Simulation summary

Calculations on Ca3Pb [Pm-3m] with r2SCAN yield a bulk elastic modulus of 30 GPa.
With r2SCAN, we obtain for orthorhombic Ca2Co2SiC [Immm, No. 71] an E_form of -0.32 eV per atom.
With r2SCAN, we obtain for tetragonal RbHg2 [I41/amd, No. 141] a total magnetic moment per atom of 0.00 μ_B/atom.
Calculations on monoclinic Li4Sr3Ge2N6 [C2/m, No. 12] with HSEsol yield a calculated band gap Eg of 3.39 eV.